DFT results

Mg₂GeSiN₄ (I4̄, tetragonal), at 10 GPa by GGA-PBEsol → length of lattice vector a 4.610 angstrom, c lattice constant 7.959 angstrom, crystal density 4.033 g/cm3, nearest-neighbor distance averaged over all atoms 1.826 angstrom, shortest center-to-vertex distance in the N coordination polyhedron 1.735 angstrom, longest N–neighbour distance in the first coordination sphere 2.054 angstrom
ordered In₀.₂₅Ga₀.₇₅P (P4̄m2, tetragonal) by GFN1-xTB (tight binding) → bulk modulus B0 72 GPa
HgZnSeTe (R3m, rhombohedral), [112̄0] axis strained uniaxially by -1% by Stillinger-Weber (force field) (remark: without LO-TO splitting) → highest-frequency Γ mode without LO–TO splitting 292 cm-1
HfZrNbN₃ (I4mm, tetragonal), +1% (001) biaxial strain by r²SCAN → N(E) within ~0.2 eV of EF 0.349 states/eV per atom, ΔE vs. the undeformed cell 4.731 meV atom⁻¹, mean in-plane stress (negative in compression) 6.557 GPa